When Ga2GeTe in No. 122 is calculated with r²SCAN (remark: without LO-TO splitting), the top optical phonon is 292 cm⁻¹.

When AgNCO in No. 63 (biaxially strained by +2% in the (100) plane) is calculated with DFT-LDA (remark: doubtful: it relaxed to a cell whose proportions differ from the given one's by over 8%), the energy relative to the unstrained cell is 2.265 meV/atom and the mean in-plane stress, positive in tension is 1.542 GPa.

When AlRhRuTi in No. 216 is calculated with PET-OMAD-S (machine-learned potential), the shear modulus (Hill average) is 116.8 GPa, the Young's modulus (Hill average) is 294.7 GPa, the elastic constant C11 is 371.6 GPa, the elastic constant C12 is 122.5 GPa, the elastic constant C44 is 112.0 GPa and the Poisson's ratio (Hill average) is 0.261.

When Au2SnSb in R-3m is calculated with HSE (remark: without LO-TO splitting), the top optical phonon is 115 cm⁻¹.

When La2PBr2 in C2/m is calculated with HISS, the computed band gap is 0.00 eV.

When Mg6Ga3SiGe2 in C2 is calculated with PET-OMat-S (machine-learned potential), the volume is 20.0 Å³ per atom.

We ran DFT-LDA on AgAuTi4 in No. 65 and found that its volume is 16.0 Å³ per atom.

We ran r²SCAN on InZnScLu in No. 139 and found that its density of states within about 0.4 eV of the Fermi level is 0.585 states/eV per atom, its highest zone-centre vibration of the computed cell is 207.7 cm⁻¹ and its energy of mixing from Sc2ZnIn and Lu2ZnIn in the P4/mmm structure is 5.796 meV/atom.

We ran HSE03 on W2Ni2TiHf in No. 44 and found that its volume is 15.4 Å³ per atom.

When Sn2CdMgP4 in No. 82 is calculated with GGA-PBEsol, the elastic Debye temperature is 294.6 K.

We ran r²SCAN on AlBP2 in No. 160 (at 4 GPa) and found that its volume is 15.5 Å³ per atom.

We ran r²SCAN+D3(BJ)-ATM on GaAg2SrSi in No. 5 and found that its density of states within about 0.4 eV of the Fermi level is 0.366 states/eV per atom.